Computed values

CNCl (Pmmn) (element: Cl) was studied in r²SCAN+D4, where its Cl EFG V_zz equals 40.79 10²¹ V/m², its EFG asymmetry parameter η at Cl equals 0.01, its ³⁵Cl nuclear quadrupole coupling constant equals 80.58 MHz and its chlorine-35 nuclear quadrupole resonance (NQR) frequency equals 40.29 MHz.